DFT results

Formula; Space group; Case; Method; Remark; Result
wurtzite-derived Mg2SbN3 (110); Cmc2_1; outermost layer MgSbN2, subsurface MgN, from the bulk band edges; HSE06; -; IP 6.13 eV
phosphorus pentoxide; Fdd2; N_O, Wyckoff 16b, (x, y, z) = (0.07, 0.36, 0.47); r²SCAN with HSE06 band edges; further charges may be stable; PL band width W(300 K) for electron capture by the 0 state 0.84 eV